Computed values

S substituting for Al at the Σ3 (112)[1-10] symmetric tilt grain boundary in L12 Al3Sc, substituting for Al 0.3 Å from the boundary plane, one solute atom per 1.64 nm² | r²SCAN (remark: not checked against measurements) | energy of the segregated solute minus that of the solute on a substitutional site in bulk Al3Sc: -1.31 eV